formula  symmetry  functional  result  measured
AlRaSiH  P3m1, #156  DFT-HSE06  E$_{onset}$ (α = 10 μm⁻¹) 1.796 eV; reflectivity R(λ = 589 nm) 38.06 %; refractive index at 589 nm 4.135; absorption index k at 589 nm 0.578; refractive index at 193 nm 1.097; absorption index k at 193 nm 2.086  -
In$_2$Sb$_4$O$_8$BrCl  I4/mmm, #139  rMS-RPBEl  E$_{onset}$ (α = 10 μm⁻¹) 3.102 eV; reflectivity R(λ = 589 nm) 20.82 %; refractive index at 589 nm 2.675; absorption index k at 589 nm 0.082; refractive index at 193 nm 1.834; absorption index k at 193 nm 1.851  -
InFeTa2O8  Cm  DFT-HSE06  E$_{onset}$ (α = 10 μm⁻¹) 4.508 eV; reflectivity R(λ = 589 nm) 11.14 %; refractive index at 589 nm 2.002; absorption index k at 589 nm 0.000; refractive index at 193 nm 2.203; absorption index k at 193 nm 0.391  -
montroydite (HgO)  -  HSE06+D3(BJ)  E$_{onset}$ (α = 10 μm⁻¹) 3.564 eV; reflectivity R(λ = 589 nm) 17.52 %; refractive index at 589 nm 2.440; absorption index k at 589 nm 0.000; refractive index at 193 nm 2.178; absorption index k at 193 nm 1.341  refractive index 2.5 (montroydite, orthorhombic, at 589 nm, single value)
Sn4SO7  R3  DFT-PBEsol  E$_{onset}$ (α = 10 μm⁻¹) 2.688 eV; reflectivity R(λ = 589 nm) 21.21 %; refractive index at 589 nm 2.664; refractive index at 193 nm 2.340; absorption index k at 193 nm 1.002  -
monoclinic Mo$_2$ZrO$_8$  C2/c, #15  DFT-HSE06  E$_{onset}$ (α = 10 μm⁻¹) 4.723 eV; reflectivity R(λ = 589 nm) 14.74 %; refractive index at 589 nm 2.246; absorption index k at 589 nm 0.000; refractive index at 193 nm 2.397; absorption index k at 193 nm 1.510  -
Ag$_4$SiGeS$_6$  Cm, #8  GW (G0W0@HSE06)  E$_{onset}$ (α = 10 μm⁻¹) 3.127 eV; reflectivity R(λ = 589 nm) 19.52 %; refractive index at 589 nm 2.583; absorption index k at 589 nm 0.000; refractive index at 193 nm 2.575; absorption index k at 193 nm 1.284  -
SrH2F4  Fddd  DFT-PBEsol  E$_{onset}$ (α = 10 μm⁻¹) 8.474 eV; reflectivity R(λ = 589 nm) 3.213 %; refractive index at 589 nm 1.437; absorption index k at 589 nm 0.000; refractive index at 193 nm 1.536; absorption index k at 193 nm 0.000  -